Calculated properties

| Crystal | Space group | Case | Method | Result |
|---|---|---|---|---|
| BaCu2HfS4 | I222, no. 23 | +2.4% uniaxial deformation along [100] | AM05 | theoretical smallest valence-to-conduction band gap at the same k-point 1.413 eV |
| Fr2MoAgCl6 | Fm-3m, no. 225 | keeping the Fr2MoAgBr6 lattice | DFT (r2SCAN) | maximum atom-resolved spin moment 2.361 Bohr magnetons |
| YMoGe | P4/nmm, no. 129 | - | rMS-RPBEl | net spin moment 0.09 μ_B/atom |
| Na3TeF | Pm-3m, no. 221 | -2.4% (001) biaxial strain | r2SCAN+D3(BJ) | average volume per atom 19.1 A^3/atom |
| GaAl2P2Sb | Imm2 | - | DFT (LDA) | conduction-band effective mass 0.17 mₑ |
| MgYPdRh | F-43m, no. 216 | - | DFT (r2SCAN) | ΔEf -0.76 eV/atom |
| Cu2CdGeSeSTe2 | Cm, no. 8 | - | DFT (r2SCAN) | ΔEf -0.32 eV/atom |
| Bi2SiO5 | Cmc21 | -1% uniaxial strain along [100] | PET-OMAD-S+D3(BJ) (machine-learned potential) | average volume per atom 13.4 A^3/atom |
| Sc3CuZn3Si2 | P-62m, no. 189 | - | r2SCAN+SOC | density of states within about 0.2 eV of the Fermi energy 0.253 states/eV per atom |
| NaIrF6 | R-3, no. 148 | - | SCAN+rVV10 | density of states within about 0.2 eV of the Fermi energy 0.929 states/eV per atom; near-EF spin polarization -100 %; maximum atom-resolved spin moment 1.245 Bohr magnetons |
| ordered Mg0.5Cd0.5O | R-3m, no. 166 | +2% (0001) biaxial strain | DD-PBE0 | theoretical smallest valence-to-conduction band gap at the same k-point 3.612 eV |
| Sc2SbAsSe6 | Pm, no. 6 | - | DFT-PBEsol | D_calc 5.053 g/cm^3; mean NN distance 2.645 Å; cell length a 6.655 Å; cell length b 3.839 Å; lattice constant c 10.01 Å; conventional unit-cell parameter β 102.3 ° |